Computed values

PET-OMAD-S (machine-learned potential) predicts that Ag5Zn4Al (P4/mmm, no. 123) has an E_form of -0.07 eV atom⁻¹.
DFT-r2SCAN predicts that Gd2CoAl4Si2 (I4/mmm, no. 139) (remark: doubtful: it includes the strain energy of another functional's geometry) has an E_form of -0.62 eV atom⁻¹.